First-principles data

| Formula | Functional | Remark | Result |
|---|---|---|---|
| single Ti adatom on suspended single-layer 1H-MoS2 containing one S vacancy in its upper face, at 2% biaxial tension | HSE06+rVV10 on r2SCAN+rVV10 geometries | not checked against measurements; assumes that the spin changes freely | crossing barrier from the upper face to the lower face, with the landed adatom as initial state 3.49 eV; bottom-to-top penetration barrier (E_b) from the as-landed adsorbed state 1.89 eV |
| one C atom on free-standing monolayer 1H-WSe2 with two Se vacancies, one in each face and as close as they can be | RPBE-D3(0) on r2SCAN+rVV10 geometries | r2SCAN+rVV10 missed the one such barrier measured; bonds of the sheet break open; only between two bound sites, not for getting free; partly strain, at r2SCAN+rVV10's lattice constant | permeation barrier across the sheet relative to the landing site 0.37 eV |
| one Ga atom on free-standing monolayer 1H-MoS2 with Re in place of one Mo | r2SCAN+rVV10 | not checked against measurements | through-sheet diffusion barrier from where the atom lands 4.00 eV |
| one Na atom on suspended graphene with a C mono-vacancy under 4% tensile biaxial strain | RPBE on r2SCAN+rVV10 geometries | not checked against measurements | through-sheet diffusion barrier from where the atom lands 4.34 eV |
| one Re atom on free-standing monolayer 1H-MoTe2 with O in place of one Te of the upper face | RPBE on r2SCAN+rVV10 geometries | not checked against measurements; leaving the opening costs more | crossing barrier from the upper face to the lower face, with the landed adatom as initial state 1.01 eV; bottom-to-top penetration barrier (E_b) from the as-landed adsorbed state 0.17 eV |
| single Sc atom on S-deficient freestanding monolayer 1T-TiS2, one S atom removed from the top surface | r2SCAN+rVV10 | not checked against measurements; a trap on the path costs more to leave | crossing barrier from the upper face to the lower face, with the landed adatom as initial state 1.44 eV; bottom-to-top penetration barrier (E_b) from the as-landed adsorbed state 1.85 eV |
| single Cr adatom on suspended single-layer 1H-MoS2 containing one S vacancy in its upper face, at 4% biaxial tension | r2SCAN+rVV10 | not checked against measurements; the top is a crossing of two electronic states; assumes that the spin changes freely | crossing barrier from the upper face to the lower face, with the landed adatom as initial state 2.98 eV; bottom-to-top penetration barrier (E_b) from the as-landed adsorbed state 2.20 eV |
| Fe adatom on free-standing 1L 1H-WS2 with one top-face S atom exchanged for O | HSE06+rVV10 on r2SCAN+rVV10 geometries | not checked against measurements; the path crosses beside the opening; assumes that the spin changes freely | crossing barrier from the upper face to the lower face, with the landed adatom as initial state 2.75 eV; bottom-to-top penetration barrier (E_b) from the as-landed adsorbed state 2.46 eV |
| Zr single atom + V_Te(top) + V_Te(bottom), same column, in free-standing 1H-MoTe2 monolayer | RPBE on r2SCAN+rVV10 geometries | not checked against measurements; a trap on the path costs more to leave; leaving the opening costs more | through-sheet diffusion barrier from where the atom lands 0.91 eV |
| one Cd atom on a free-standing h-BN sheet, one layer thick, with a 21.8° grain boundary built from 5-7 dislocation cores with N-N bonds | HSE06+rVV10 on r2SCAN+rVV10 geometries | not checked against measurements | crossing barrier from the upper face to the lower face, with the landed adatom as initial state 5.46 eV; bottom-to-top penetration barrier (E_b) from the as-landed adsorbed state 5.42 eV |
| single Re atom on S-deficient freestanding monolayer 1T-ZrS2, one S atom removed from the top surface | r2SCAN+rVV10 | not checked against measurements; a trap on the path costs more to leave | crossing barrier from the upper face to the lower face, with the landed adatom as initial state 1.30 eV; bottom-to-top penetration barrier (E_b) from the as-landed adsorbed state 2.16 eV |
| one Nb atom on free-standing monolayer 1T-HfS2 with two S vacancies, one in each face and as close as they can be | HSE06+rVV10 on r2SCAN+rVV10 geometries | not checked against measurements | through-sheet diffusion barrier from where the atom lands 2.33 eV |
| single Re atom on S-deficient freestanding monolayer 1T-TiS2, one S atom removed from the top surface | r2SCAN+rVV10 | not checked against measurements; a trap on the path costs more to leave | crossing barrier from the upper face to the lower face, with the landed adatom as initial state 0.56 eV; bottom-to-top penetration barrier (E_b) from the as-landed adsorbed state 1.13 eV |
| Sr single atom + V_S(top) + V_S(bottom), same column, in free-standing 1H-NbS2 monolayer | rev-vdW-DF2 | not checked against measurements; a trap on the path costs more to leave | through-sheet diffusion barrier from where the atom lands 3.44 eV |
| isolated Sn atom on substrate-free 1H-WSe2 single layer with two side-by-side through-thickness Se divacancies | RPBE on r2SCAN+rVV10 geometries | not checked against measurements; leaving the opening costs more | through-sheet diffusion barrier from where the atom lands 1.80 eV; permeation barrier across the sheet, referenced to the lowest-energy site 1.87 eV |
| single Ta adatom on free-standing pristine monolayer 1H-WSe2 under 6% biaxial tensile strain | r2SCAN+rVV10 | not checked against measurements; a trap on the path costs more to leave | through-sheet diffusion barrier from where the atom lands 0.02 eV |
| one Nb atom on free-standing monolayer 1H-MoSe2 with one Se vacancy in the upper face | HSE06+rVV10 on r2SCAN+rVV10 geometries | not checked against measurements; from below, a trap on the path costs more to leave; the highest hop lies on one face, not in the crossing; assumes that the spin changes freely | crossing barrier from the upper face to the lower face, with the landed adatom as initial state 3.74 eV; bottom-to-top penetration barrier (E_b) from the as-landed adsorbed state 0.59 eV |
| single Cs atom on S-deficient freestanding monolayer 1T-HfS2, one S atom removed from the top surface | r2SCAN+rVV10 | not checked against measurements; may not be converged | crossing barrier from the upper face to the lower face, with the landed adatom as initial state 6.29 eV; bottom-to-top penetration barrier (E_b) from the as-landed adsorbed state 6.13 eV |
| Pb/1H-MoTe2 monolayer with one upper-face Te monovacancy (one Pb atom, no substrate) | r2SCAN+rVV10 | not checked against measurements; assumes that the spin changes freely | crossing barrier from the upper face to the lower face, with the landed adatom as initial state 4.32 eV; bottom-to-top penetration barrier (E_b) from the as-landed adsorbed state 1.97 eV |